Computed values

HSE06 predicts that antifluorite Na2Te has a formation energy per atom of -1.06 eV/atom. Measurements on Na2Te (Fm-3m) find a formation enthalpy of -351.3 kJ/mol (298 K).
r2SCAN+rVV10 predicts that MnBeI (space group P-3m1) has a largest site-resolved magnetic moment of 3.80 μ_B, a volume magnetization μ0M of 0.00 T, a modulus of the electron spin polarization P(EF) of 0.0 % and an energy of the lowest non-ferromagnetic order relative to the ferromagnetic state of -76 meV per magnetic atom.
r2SCAN predicts that RuAgF4 (space group P2_1/c) has a density ρ of 5.69 g/cm³ and an atomisation energy per atom of 3.75 eV/atom.
r2SCAN+rVV10 gives Rb2CdPdCl6 (space group Fm-3m) a cell volume per atom of 26.2 A^3/atom.
r2SCAN predicts that ZnCdMg4N4 (space group P4/mmm) has a r2SCAN-calculated ε_inf of 4.38.
r2SCAN+rVV10 predicts that dittmarite-type KMgPO4·H2O has a formation energy per atom of -2.27 eV/atom.
PBE predicts that InTl2Cs3 (space group C2/m) has a formation energy per atom of -0.14 eV/atom.
r2SCAN predicts that Bi2ZnK (space group I4/mmm) has a total magnetic moment per atom of 0.00 μB/atom.